(21-30)-oriented 180° domain wall in AlN with the wurtzite structure, kinked IDB*, kink spacing 2½ cells, migrating by kink motion, +1% biaxial strain perpendicular to the polar axis by r2SCAN+rVV10 → average length of the bonds formed by Al within a ferroelectric domain 1.899 angstrom, d_mean(Al) at the domain wall 1.893 angstrom, average Al bond length in the activated state for wall propagation 1.901 angstrom
SrTiO3 in the perovskite structure with 1 La and 1 Al substituting for Sr and Ti, respectively, per 4 f.u., lowest arrangement found, (110) film at -2% biaxial strain, space group Pm by r2SCAN+rVV10 (remark: not checked against measurements; for one orientation of the dopants; its symmetry isn't settled) → mean distance between aluminum and its coordinating neighbours 1.907 angstrom, shortest Al bond length 1.886 angstrom, effective CN of Al atoms 6, greatest distance of any Al atom from its ideal site 0.00 angstrom, greatest distance of any O atom from its ideal site 0.25 angstrom
(10-10)-oriented 180° domain wall in Al0.750Mg0.167Ta0.083N with the wurtzite structure, IDB* zigzag wall, one random alloy configuration, 216-site supercell by r2SCAN+rVV10 → average length of the bonds formed by Al within a ferroelectric domain 1.902 angstrom, average length of the bonds formed by Mg within a ferroelectric domain 2.055 angstrom, average length of the bonds formed by Ta within a ferroelectric domain 1.980 angstrom, d_mean(Al) at the domain wall 1.897 angstrom, d_mean(Mg) at the domain wall 2.052 angstrom, d_mean(Ta) at the domain wall 1.984 angstrom
(10-10)-oriented 180° domain wall in AlP with the wurtzite structure, IDB* zigzag inversion domain boundary, +3% biaxial strain perpendicular to the c axis by r2SCAN+rVV10 → average length of the bonds formed by Al within a ferroelectric domain 2.406 angstrom, d_mean(Al) at the domain wall 2.402 angstrom, average Al bond length in the activated state for wall propagation 2.388 angstrom
TiO2 in the rutile structure with Al on 2 of the Ti sites and 1 O site left vacant in 16 formula units, coherent epitaxial (101) film on MoO2, most stable of the arrangements tested, P1 structure by r2SCAN+rVV10 (remark: not checked against measurements; the rutile cell can't hold a distortion that may lower it; for one orientation of the dopants) → mean distance between aluminum and its coordinating neighbours 1.926 angstrom, shortest Al bond length 1.854 angstrom, effective CN of Al atoms 5.8, greatest distance of any Al atom from its ideal site 0.09 angstrom, mean distance between titanium and its coordinating neighbours 1.937 angstrom, shortest Ti bond length 1.727 angstrom
TiO2 in the rutile structure with Al on 2 of the Ti sites and 1 O site left vacant in 8 formula units, lowest arrangement found, (101) film strained 50% of the way to the lattice of IrO2, space group P1 by r2SCAN+rVV10 (remark: not checked against measurements) → mean distance between aluminum and its coordinating neighbours 1.874 angstrom, shortest Al bond length 1.781 angstrom, effective CN of Al atoms 5.4, greatest distance of any Al atom from its ideal site 0.28 angstrom, mean distance between titanium and its coordinating neighbours 1.927 angstrom, shortest Ti bond length 1.751 angstrom
(10-10)-oriented 180° domain wall in Al0.583Mg0.278Ta0.139N with the wurtzite structure, IDB* zigzag wall, one random alloy configuration, 216-site supercell by r2SCAN+rVV10 → average length of the bonds formed by Al within a ferroelectric domain 1.907 angstrom, average length of the bonds formed by Mg within a ferroelectric domain 2.066 angstrom, average length of the bonds formed by Ta within a ferroelectric domain 1.961 angstrom, d_mean(Al) at the domain wall 1.903 angstrom, d_mean(Mg) at the domain wall 2.070 angstrom, d_mean(Ta) at the domain wall 1.992 angstrom
rutile TiO2 with 1 Al for Ti and 1 interstitial H in 8 formula units, lowest arrangement found, (110) film at 0% biaxial strain, space group P1 by r2SCAN+rVV10 (remark: not checked against measurements) → mean distance between aluminum and its coordinating neighbours 1.916 angstrom, shortest Al bond length 1.888 angstrom, effective CN of Al atoms 6, greatest distance of any Al atom from its ideal site 0.02 angstrom, mean distance between titanium and its coordinating neighbours 1.945 angstrom, shortest Ti bond length 1.828 angstrom